Calculations on an O atom (bonded to 3 In and 1 Ga; 3.34 Å from the defect) at an O vacancy holding two H (charge +2; as one H on metal and a hydroxyl; the missing O was bonded to 2 In, 1 Ga and 1 Zn; nearest metals In at 2.0 Å, In at 2.2 Å, Ga at 2.2 Å, Zn at 2.9 Å and Ga at 3.4 Å) in amorphous InGaZnO_x (In/Ga/Zn molar ratio 3/1/2) with r2SCAN (remark: not checked against measurements; a learned potential made the glass; without the cell's charged background, about 0.2 eV higher per unit of positive charge; with the core hole its sign may differ) yield an initial-state contribution to the O 1s binding energy shift from the average over O atoms in the defect-free film of 0.43 eV and an initial-state contribution to the O 1s binding energy shift, referenced to the same atom with no defect present of -0.03 eV. Calculations on an O atom (bonded to 1 In and 3 Zn; 3.92 Å from the defect) at an O vacancy (charge 0; the missing O was bonded to 2 In and 2 Zn; nearest metals In at 1.5 Å, Zn at 1.9 Å, In at 2.6 Å, Zn at 3.0 Å and Zn at 3.0 Å) in amorphous indium zinc oxide with an atomic In:Zn ratio of 1:2 with r2SCAN (remark: not checked against measurements; a learned potential made the glass; with the core hole its sign may differ) yield an initial-state contribution to the O 1s binding energy shift from the average over O atoms in the defect-free film of 0.27 eV and an initial-state contribution to the O 1s binding energy shift, referenced to the same atom with no defect present of 0.00 eV. Calculations on an O atom (bonded to 1 In and 3 Zn; 3.32 Å from the defect) at an O vacancy (charge 0; the missing O was bonded to 4 Zn; nearest metals Zn at 1.5 Å, Zn at 1.8 Å, Zn at 2.0 Å, Zn at 2.4 Å and Zn at 3.2 Å) in amorphous indium zinc oxide with an atomic In:Zn ratio of 1:5 with r2SCAN (remark: not checked against measurements; a learned potential made the glass; with the core hole its sign may differ) yield an initial-state contribution to the O 1s binding energy shift from the average over O atoms in the defect-free film of 0.65 eV and an initial-state contribution to the O 1s binding energy shift, referenced to the same atom with no defect present of 0.01 eV. With r2SCAN, we obtain for an O atom (bonded to 3 In and 1 Zn; 2.43 Å from the defect) at an O vacancy (charge 0; the missing O was bonded to 1 In and 3 Zn; nearest metals In at 1.5 Å, Zn at 2.0 Å, Zn at 2.1 Å, Zn at 2.2 Å and Ga at 3.9 Å) in amorphous InGaZnO4 (remark: not checked against measurements; a learned potential made the glass; with the core hole its sign may differ) an initial-state contribution to the O 1s binding energy shift from the average over O atoms in the defect-free film of -0.26 eV and an initial-state contribution to the O 1s binding energy shift, referenced to the same atom with no defect present of 0.24 eV. With r2SCAN, we obtain for an O atom (of a hydroxyl; neighbours Zn at 2.09 Å (which has 4 O), Zn at 2.13 Å (5 O), In at 2.19 Å (6 O); H at 0.976 Å; 0.98 Å from the defect) at interstitial H (charge -1; as a hydroxyl; nearest metals Zn at 2.3 Å, Zn at 2.5 Å, Zn at 2.6 Å, In at 2.7 Å and Zn at 3.0 Å) in amorphous In-Zn oxide (In:Zn = 1:3) (remark: not checked against measurements; a learned potential made the glass; it may ionize in a larger cell; metals trap two of the electrons, and in HSE06 such forms are almost never as stable as charge +1; without the cell's charged background, about 0.2 eV higher per unit of positive charge; with the core hole its sign may differ) an initial-state contribution to the O 1s binding energy shift from the average over O atoms in the defect-free film of 1.02 eV and an initial-state contribution to the O 1s binding energy shift, referenced to the same atom with no defect present of 0.66 eV. Calculations on an O atom (bonded to 1 In, 1 Ga and 2 Zn; 3.55 Å from the defect) at interstitial H (charge +1; as a hydroxyl; nearest metals Ga at 2.4 Å, In at 2.6 Å, In at 2.6 Å, Zn at 2.7 Å and Zn at 2.9 Å) in amorphous InGaZnO_x (In/Ga/Zn molar ratio 1/3/6) with r2SCAN (remark: not checked against measurements; a learned potential made the glass; without the cell's charged background, about 0.2 eV higher per unit of positive charge; with the core hole its sign may differ) yield an initial-state contribution to the O 1s binding energy shift from the average over O atoms in the defect-free film of 0.74 eV and an initial-state contribution to the O 1s binding energy shift, referenced to the same atom with no defect present of 0.38 eV. With r2SCAN, we obtain for an O atom (bonded to 2 Ga and 1 Zn; 3.51 Å from the defect) at an O vacancy holding one H (charge -1; as H on metal; the missing O was bonded to 3 Ga; nearest metals Ga at 1.6 Å, Ga at 1.8 Å, Ga at 2.1 Å, Ga at 3.4 Å and Ga at 3.6 Å) in amorphous InGaZnO_x (In/Ga/Zn molar ratio 1/3/2) (remark: not checked against measurements; a learned potential made the glass; metals trap two of the electrons, and in HSE06 such forms are almost never as stable as charge +1; without the cell's charged background, about 0.2 eV higher per unit of positive charge; with the core hole its sign may differ) an initial-state contribution to the O 1s binding energy shift from the average over O atoms in the defect-free film of -0.20 eV and an initial-state contribution to the O 1s binding energy shift, referenced to the same atom with no defect present of 0.07 eV. With r2SCAN, we obtain for an O atom (bonded to 2 In and 2 Zn; 3.12 Å from the defect) at an O vacancy holding one H (charge +1; as H on metal; the missing O was bonded to 2 In and 1 Zn; nearest metals In at 2.0 Å, Zn at 2.1 Å, In at 2.2 Å, In at 3.1 Å and Zn at 3.7 Å) in amorphous indium zinc oxide with an atomic In:Zn ratio of 1:1 (remark: not checked against measurements; a learned potential made the glass; without the cell's charged background, about 0.2 eV higher per unit of positive charge; with the core hole its sign may differ) an initial-state contribution to the O 1s binding energy shift from the average over O atoms in the defect-free film of 0.47 eV and an initial-state contribution to the O 1s binding energy shift, referenced to the same atom with no defect present of -0.06 eV. Calculations on an O atom (bonded to 1 In and 2 Ga; 3.43 Å from the defect) at an O vacancy (charge 0; the missing O was bonded to 3 In and 1 Ga; nearest metals Ga at 1.7 Å, In at 2.0 Å, In at 2.5 Å, In at 2.7 Å and In at 3.2 Å) in amorphous indium gallium oxide with an atomic In:Ga ratio of 1:1 with r2SCAN (remark: not checked against measurements; a learned potential made the glass; it may ionize in a larger cell; with the core hole its sign may differ) yield an initial-state contribution to the O 1s binding energy shift from the average over O atoms in the defect-free film of -0.51 eV and an initial-state contribution to the O 1s binding energy shift, referenced to the same atom with no defect present of -0.09 eV. Calculations on an O atom (bonded to 2 In, 1 Ga and 1 Zn; 3.56 Å from the defect) at interstitial H (charge +1; as a hydroxyl; nearest metals Zn at 2.6 Å, Ga at 2.7 Å, Zn at 2.8 Å, Zn at 2.8 Å and In at 2.9 Å) in amorphous InGaZnO_x (In/Ga/Zn molar ratio 5/1/6) with r2SCAN (remark: not checked against measurements; a learned potential made the glass; without the cell's charged background, about 0.2 eV higher per unit of positive charge; with the core hole its sign may differ) yield an initial-state contribution to the O 1s binding energy shift from the average over O atoms in the defect-free film of 0.72 eV and an initial-state contribution to the O 1s binding energy shift, referenced to the same atom with no defect present of 0.36 eV. With r2SCAN, we obtain for an O atom (bonded to 3 In and 1 Zn; 3.55 Å from the defect) at interstitial H (charge -1; as a hydroxyl; nearest metals In at 2.5 Å, Zn at 2.7 Å, In at 2.7 Å, In at 2.8 Å and In at 3.1 Å) in amorphous InGaZnO_x (In/Ga/Zn molar ratio 3/1/1) (remark: not checked against measurements; a learned potential made the glass; it may ionize in a larger cell; metals trap two of the electrons, and in HSE06 such forms are almost never as stable as charge +1; includes a lasting rearrangement of the glass; without the cell's charged background, about 0.2 eV higher per unit of positive charge; with the core hole its sign may differ) an initial-state contribution to the O 1s binding energy shift from the average over O atoms in the defect-free film of 0.06 eV and an initial-state contribution to the O 1s binding energy shift, referenced to the same atom with no defect present of 0.13 eV. Calculations on an O atom (bonded to 3 In and 1 Zn; 2.71 Å from the defect) at an O vacancy holding two H (charge 0; as two H on metals; the missing O was bonded to 3 In; nearest metals In at 2.0 Å, In at 2.1 Å, In at 2.3 Å, In at 2.8 Å and In at 3.3 Å) in amorphous indium zinc oxide with an atomic In:Zn ratio of 5:1 with r2SCAN (remark: not checked against measurements; a learned potential made the glass; with the core hole its sign may differ) yield an initial-state contribution to the O 1s binding energy shift from the average over O atoms in the defect-free film of 0.47 eV and an initial-state contribution to the O 1s binding energy shift, referenced to the same atom with no defect present of 0.16 eV. Calculations on an O atom (neighbours Ga at 1.82 Å (which has 4 O), In at 2.19 Å (6 O), In at 2.34 Å (6 O), In at 2.35 Å (5 O)) in amorphous InGaZnO_x (In/Ga/Zn molar ratio 2/1/1) (quenched sample no. 4, free of defects) with r2SCAN (remark: not checked against measurements; a learned potential made the glass) yield an initial-state contribution to the O 1s binding energy shift from the average over O atoms in the defect-free film of -0.29 eV. With r2SCAN, we obtain for an O atom (bonded to 1 In, 1 Ga and 1 Zn; 3.26 Å from the defect) at an O vacancy holding one H (charge +1; as H on metal; the missing O was bonded to 2 Ga and 1 Zn; nearest metals Ga at 1.8 Å, Ga at 2.1 Å, Ga at 3.2 Å, Zn at 3.4 Å and Zn at 3.4 Å) in amorphous InGaZnO_x (In/Ga/Zn molar ratio 1/1/2) (remark: not checked against measurements; a learned potential made the glass; includes a lasting rearrangement of the glass; without the cell's charged background, about 0.2 eV higher per unit of positive charge; with the core hole its sign may differ) an initial-state contribution to the O 1s binding energy shift from the average over O atoms in the defect-free film of -0.41 eV and an initial-state contribution to the O 1s binding energy shift, referenced to the same atom with no defect present of 0.03 eV. Calculations on an O atom (bonded to 4 In; 1.79 Å from the defect) at an O vacancy (charge +2; the missing O was bonded to 2 In and 2 Zn; nearest metals In at 2.0 Å, Zn at 2.4 Å, In at 2.7 Å, Zn at 2.8 Å and In at 3.4 Å) in amorphous InGaZnO_x (In/Ga/Zn molar ratio 4/1/1) with r2SCAN (remark: not checked against measurements; a learned potential made the glass; includes a lasting rearrangement of the glass; without the cell's charged background, about 0.2 eV higher per unit of positive charge; with the core hole its sign may differ) yield an initial-state contribution to the O 1s binding energy shift from the average over O atoms in the defect-free film of 0.39 eV and an initial-state contribution to the O 1s binding energy shift, referenced to the same atom with no defect present of 0.74 eV. Calculations on an O atom (bonded to 3 Ga; 2.65 Å from the defect) at interstitial H (charge -1; as H on metal; nearest metals Ga at 1.6 Å, Ga at 2.0 Å, Ga at 2.7 Å, Ga at 2.8 Å and Ga at 3.2 Å) in amorphous Ga2O3 (a-Ga2O3) with r2SCAN (remark: not checked against measurements; a learned potential made the glass; usually not the lowest form at this charge; without the cell's charged background, about 0.2 eV higher per unit of positive charge; with the core hole its sign may differ) yield an initial-state contribution to the O 1s binding energy shift from the average over O atoms in the defect-free film of 0.26 eV and an initial-state contribution to the O 1s binding energy shift, referenced to the same atom with no defect present of -0.15 eV.